DFT results

crystal & system & theory & remark & energy to desorb the etch product [eV] \\
\hline
F-terminated α-Al2O3(0001) (15.3 F/nm²) & reaction Al(OH)2* + F* → Al vacancy + AlF(OH)2(g) at a top Al atom (originally bonded to 3 O and 3 F), 1.37 nm² cell & HSE06-D3(BJ)//r2SCAN+rVV10 & not checked against measurements & 5.03 \\
AlF3 in the amorphous phase & reaction AlBr3* → Al vacancy + AlBr3(g) at a top Al atom (originally bonded to 5 F), 1.39 nm² cell & r2SCAN+rVV10 & not checked against measurements; a state may be metastable; one site of one small amorphous model & 2.99 \\
(100) surface of β-ZrF4 & reaction Zr(OCH3)3* + F* → Zr vacancy + ZrF(OCH3)3(g) at a top Zr atom (originally bonded to 6 F), 1.54 nm² cell & ωB97M-V//r2SCAN+rVV10 & not checked against measurements; a state may be metastable & 4.12 \\
chlorinated m-HfO2(-111), Cl areal density 9.2 × 10¹⁴ cm⁻² & reaction HfH2* + 2 Cl* → Hf vacancy + HfH2Cl2(g) at a top Hf atom (originally bonded to 4 O and 3 Cl), 1.31 nm² cell & rev-vdW-DF2//r2SCAN+rVV10 & not checked against measurements; includes the strain of a crowded layer; may include a rearrangement of the surface & 3.28 \\